Calculated properties

SiMe3Cl adsorbed on Cu(100), with half a layer of Cl in fourfold hollows (c(2×2)) (coverage 0.99 per nm², intact) was studied in r²SCAN+rVV10, where its closest-contact distance between adsorbate Cl and surface Cl atoms not bonded to each other equals 3.60 angstrom.